Simulation summary

When interstitial H in bixbyite In2O3 (space group Ia-3) (charge +1) is calculated with r²SCAN (remark: such values missed their lab check), the initial-state O 1s binding-energy shift from the perfect crystal (one atom 1.0 Å from the defect's centre) is 1.57 eV, the initial-state O 1s binding-energy shift from the perfect crystal (one atom 1.8 Å from the defect's centre) is 0.47 eV, the initial-state O 1s binding-energy shift from the perfect crystal (mean over 2 atoms 2.6 Å from the defect's centre) is 0.36 eV, the initial-state O 1s binding-energy shift from the perfect crystal (one atom 2.9 Å from the defect's centre) is 0.39 eV, the initial-state O 1s binding-energy shift from the perfect crystal (one atom 3.2 Å from the defect's centre) is 0.32 eV and the initial-state O 1s binding-energy shift from the perfect crystal (one atom 3.5 Å from the defect's centre) is 0.41 eV. We ran r²SCAN on hydrogen at an interstitial site paired with a substitutional hafnium impurity at the silicon site in alpha-quartz silica (q = -1) (remark: such values missed their lab check) and found that its initial-state O 1s binding-energy shift from the perfect crystal (one atom 1.9 Å from the defect's centre) is -2.29 eV, its initial-state O 1s binding-energy shift from the perfect crystal (one atom 2.0 Å from the defect's centre) is -1.99 eV, its initial-state O 1s binding-energy shift from the perfect crystal (one atom 2.6 Å from the defect's centre) is -1.38 eV, its initial-state O 1s binding-energy shift from the perfect crystal (one atom 2.7 Å from the defect's centre, the lower in value of 2 sorts there) is -1.61 eV, its initial-state O 1s binding-energy shift from the perfect crystal (one atom 2.7 Å from the defect's centre, the higher in value of 2 sorts there) is -1.50 eV and its initial-state O 1s binding-energy shift from the perfect crystal (one atom 2.8 Å from the defect's centre) is -0.68 eV. When a substitutional nitrogen impurity at the oxygen site paired with a substitutional fluorine impurity at the oxygen site in monoclinic zirconia (space group #14) (charge state 0, at two O sites coordinated by 3 Zr at 2.05–2.16 Å and 4 Zr at 2.15–2.27 Å, respectively) is calculated with r²SCAN (remark: such values missed their lab check), the initial-state O 1s binding-energy shift from the perfect crystal (one atom 4.0 Å from the defect's centre) is 0.07 eV, the initial-state O 1s binding-energy shift from the perfect crystal (one atom 4.8 Å from the defect's centre) is -0.16 eV, the initial-state O 1s binding-energy shift from the perfect crystal (one atom 5.1 Å from the defect's centre) is 0.18 eV and the initial-state O 1s binding-energy shift from the perfect crystal (one atom 5.2 Å from the defect's centre) is 0.14 eV. We ran r²SCAN on hydrogen at an interstitial site paired with a substitutional carbon impurity at the oxygen site in corundum (alumina) (q = +3) (remark: such values missed their lab check) and found that its initial-state O 1s binding-energy shift from the perfect crystal (one atom 1.7 Å from the defect's centre) is 3.44 eV, its initial-state O 1s binding-energy shift from the perfect crystal (one atom 1.9 Å from the defect's centre) is 3.62 eV, its initial-state O 1s binding-energy shift from the perfect crystal (one atom 2.4 Å from the defect's centre, the lower in value of 2 sorts there) is 1.13 eV, its initial-state O 1s binding-energy shift from the perfect crystal (one atom 2.4 Å from the defect's centre, the higher in value of 2 sorts there) is 1.24 eV, its initial-state O 1s binding-energy shift from the perfect crystal (one atom 2.7 Å from the defect's centre) is 1.54 eV and its initial-state O 1s binding-energy shift from the perfect crystal (one atom 2.8 Å from the defect's centre) is 1.32 eV. We ran r²SCAN on Au on Hf's site in monoclinic HfO2 (space group P21/c) (charge +1) (remark: such values missed their lab check) and found that its initial-state O 1s binding-energy shift from the perfect crystal (one atom 2.8 Å from the defect's centre) is -0.52 eV, its initial-state O 1s binding-energy shift from the perfect crystal (one atom 3.4 Å from the defect's centre) is 0.24 eV, its initial-state O 1s binding-energy shift from the perfect crystal (one atom 3.6 Å from the defect's centre) is 0.23 eV and its initial-state O 1s binding-energy shift from the perfect crystal (one atom 4.3 Å from the defect's centre) is 0.39 eV. We ran r²SCAN on a vacancy of O next to interstitial H in HfZrO4 (space group Pc) (polar orthorhombic phase, Hf and Zr in alternate (001) planes, charge -3, on the O site with 2 Zr at 2.04 to 2.16 Å and 1 Hf at 2.13 Å) (remark: such values missed their lab check) and found that its initial-state O 1s binding-energy shift from the perfect crystal (one atom 3.4 Å from the defect's centre, the lower in value of 2 sorts there) is -0.56 eV, its initial-state O 1s binding-energy shift from the perfect crystal (one atom 3.4 Å from the defect's centre, the higher in value of 2 sorts there) is -0.27 eV, its initial-state O 1s binding-energy shift from the perfect crystal (one atom 3.7 Å from the defect's centre) is -0.77 eV, its initial-state O 1s binding-energy shift from the perfect crystal (one atom 4.1 Å from the defect's centre) is -0.78 eV, its initial-state O 1s binding-energy shift from the perfect crystal (one atom 4.3 Å from the defect's centre, the lower in value of 2 sorts there) is -0.69 eV and its initial-state O 1s binding-energy shift from the perfect crystal (one atom 4.3 Å from the defect's centre, the higher in value of 2 sorts there) is -0.57 eV. When a zinc vacancy defect paired with a substitutional tungsten impurity at the indium site in monoclinic IGZO (InGaZnO4) (space group #10) (ordered Ga/Zn rows, defect charge +1, site: In, nearest neighbors: 6 × O at 2.17–2.23 Å) is calculated with r²SCAN (remark: such values missed their lab check), the initial-state O 1s binding-energy shift from the perfect crystal (one atom 1.1 Å from the defect's centre) is 1.31 eV, the initial-state O 1s binding-energy shift from the perfect crystal (one atom 1.5 Å from the defect's centre) is 0.64 eV, the initial-state O 1s binding-energy shift from the perfect crystal (one atom 2.6 Å from the defect's centre, the lower in value of 2 sorts there) is 1.02 eV, the initial-state O 1s binding-energy shift from the perfect crystal (one atom 2.6 Å from the defect's centre, the higher in value of 2 sorts there) is 1.16 eV, the initial-state O 1s binding-energy shift from the perfect crystal (one atom 3.0 Å from the defect's centre) is 0.70 eV and the initial-state O 1s binding-energy shift from the perfect crystal (one atom 3.1 Å from the defect's centre, the lower in value of 2 sorts there) is -0.73 eV. When hydrogen at an interstitial site paired with a substitutional magnesium impurity at the gallium site in monoclinic gallium oxide (net charge 0, at the Ga lattice position having 6 O atoms 1.94 to 2.07 Å away) is calculated with r²SCAN (remark: such values missed their lab check), the initial-state O 1s binding-energy shift from the perfect crystal (one atom 3.3 Å from the defect's centre) is 0.30 eV, the initial-state O 1s binding-energy shift from the perfect crystal (one atom 3.4 Å from the defect's centre) is -0.47 eV and the initial-state O 1s binding-energy shift from the perfect crystal (one atom 3.6 Å from the defect's centre) is 0.15 eV.